Simulation summary

- brookite TiO2(010), slab thickness = 9.2 Å: PBEsol calculated minimum direct band gap 2.618 eV [lab value: bulk TiO2 (brookite, Pbca): band gap = 3.3 eV]